Simulation summary

According to r2SCAN+rVV10, vacancy-compensated Y-doped Hf0.5Zr0.5O2 in the antipolar Pbca structure, 6.25% Y on cation sites, 1.56% V_O on O sites (εxx = εyy = 0% referred to the polar phase's (001) plane, this phase's own lowest-energy orientation, one SQS realization, Hf15Zr15Y2O63) has an average Bader charge of Y of 2.24 e, an average Bader charge of Hf of 2.73 e, an average Bader charge of Zr of 2.69 e and an average Bader charge of O of -1.36 e.